hydroxylated hexagonal La2O3(0001) (10.0 OH nm⁻²), reaction O-H* + O-TiCl3* → (O)2TiCl2* + HCl (later ligand exchange; following O-H* + TiCl4 → O-TiCl3* + HCl; the grafted Ti is bonded to one O and two OH of the surface), A = 1.20 nm² per surface cell by ωB97M-V//r2SCAN+rVV10 (remark: not checked against measurements) => reaction energy (to the separated products) 1.54 eV
bond scission of adsorbed IrO(CH2CHCHCH2) that gives Ir(CH2CHCHCH2)* and O* on iridium (100) by optB88-vdW//rev-vdW-DF2 (remark: this method puts whole depositions too far uphill) => reaction energy (each species adsorbed separately) -0.19 eV
the reaction CH3CH(CH3)OH* → CH3CH(CH3)O* + H* on Si/Ti-terminated Ti5Si3(0001) by RPBE//rev-vdW-DF2 (remark: not checked against measurements; the program warned about an electronic state) => reaction energy (each species adsorbed separately) -2.33 eV
amorphous phase of SnO2, reaction Sn-O + HBr → Sn-Br + H-O of one molecule with one Sn-O bond, one representative bond, d(Sn–O) = 2.06 Å, forming ∠Sn–O–Sn = 119° and 131°, attacked Sn bound to 5 O, leaving O to 3 Sn by PBE0-D3(BJ) on r2SCAN+rVV10 geometries (remark: the same calculation in r2SCAN+rVV10 missed its lab check on reaction energies; a learned potential made the glass; other bonds change too; the search is unsure in glasses with a metal; the molecule falls apart with no barrier) => reaction energy (from the free gas and the empty glass, negative if favourable) 2.61 eV
clean (11-20) AlN, reaction Zn(C2H5)2(g) → ZnC2H5* + C2H5* (dissociative adsorption; ZnC2H5 goes to the N atom and C2H5 to the Al atom) at two bonded surface atoms (bare Al and bare N), in-plane supercell area of 1.07 nm² by rev-vdW-DF2//r2SCAN+rVV10 (remark: not checked against measurements; the path is probably at a poor site) => reaction energy (from the separated reactants to the product) -1.58 eV
fluorinated α-Al2O3(0001), with 15.3 F per nm², ligand transfer F* + SiCl4 → Cl* + SiFCl3, which hands Cl to a top Al atom (originally bonded to 3 O and 3 F; already with 2 Cl in place of as many F), 1.37 nm² cell by r2SCAN+rVV10 (remark: not checked against measurements; a surface atom is also pulled from its site) => reaction energy (from the separated reactants to the adsorbed products, before desorption) 1.31 eV
amorphous phase of Al3O3N, reaction Al-N + NH3 → Al-NH2 + H-N of one molecule with one Al-N bond, single typical site, bond length 1.91 Å, target Al coordination: 1 O and 3 N, leaving N coordination: 4 Al, angles to the bond at N: 87°, 113°, 114° by PBE0-D3(BJ) on r2SCAN+rVV10 geometries (remark: the same calculation in r2SCAN+rVV10 missed its lab check on reaction energies; a learned potential made the glass; other bonds change too; the search is unsure in glasses with a metal; the attacked bond doesn't fully break) => reaction energy (from the free gas and the empty glass, negative if favourable) 1.71 eV
elementary step CH3CH* + O* → CH3C* + OH* on Pt(111) by rev-vdW-DF2 (remark: not checked against measurements) => reaction energy (each species adsorbed separately) -0.79 eV
Si0.5Ge0.5(100)-(2×1), with one F on each dimer atom, etch step (*Ge)GeF3 → *GeF + GeF2(g) (GeF2 leaving; once the site has reacted with 2 F2), surface area of 1.22 nm² per cell by RPBE//r2SCAN+rVV10 (remark: r2SCAN+rVV10 missed its lab check on desorption; one random arrangement of the alloy; other bonds change too) => reaction energy (to the separated products) 0.19 eV, desorption energy of the gaseous product -0.10 eV
reaction Al(acac)(CH3)* → Al(acac)* + CH3* on Al/Cu-terminated θ-CuAl2(101), acac: acetylacetonate by optB88-vdW//rev-vdW-DF2 (remark: this method puts whole depositions too far uphill) => reaction energy (each species adsorbed separately) 0.87 eV
Al(CH3CH(CH2)CH3)3 + RuCl2(CO)3 → Al(CH3CH(CH2)CH3)3Cl + RuCl(CO)3 (all species adsorbed, RuAl(110), Al/Ru termination) by rev-vdW-DF2 (remark: this method puts whole depositions too far uphill) => reaction energy (each species adsorbed separately) 0.15 eV
the reaction SiHCl3* → SiHCl2* + Cl* on Si-terminated C54-TiSi2(111) precovered with 5.9 I per nm², 1.36 nm² cell by optB88-vdW//rev-vdW-DF2 (remark: not checked against measurements; the surface itself rearranges; an adsorbed state may be short-lived; the layer has a lower arrangement that the search missed) => reaction energy (each species adsorbed separately) 0.35 eV